DFT results

ReCrO₆ (space group P4/mmm, No. 123) by GGA-PBE -> density of states at the Fermi level 0.316 states/eV per atom
Cd₆Gd₂Si₃ (space group P6̄2m, No. 189) by PBE+U -> lattice parameter a 8.168 angstrom, c-axis lattice parameter 4.233 angstrom
ScInN₂ (space group P4̄m2, No. 115) by GGA-PBE -> lowest zone-center optical phonon frequency (negative if imaginary) 160.8 cm⁻¹
Ba3IrMn2O9 (space group R3m), -4.5% biaxial strain in the (0001) plane, other dimensions held by GGA-PBEsol (remark: doubtful) -> N(E) within ~0.4 eV of E_F 0.296 states/eV per atom, spin polarization around the Fermi energy -37.58 %